First-principles data

formula & space group & case & functional & result \\
\hline
HfCoGe2 & P4/nmm & (110) plane strained biaxially by +1.5% & PET-OMat-S (machine-learned potential) & lowest optical phonon at the zone centre (negative if imaginary) 84.41 cm⁻¹ \\
ordered Mg0.25Cd0.75Te0.75Se0.25 & R3m & - & PBEsol & mean electron effective mass 0.09 m_e \\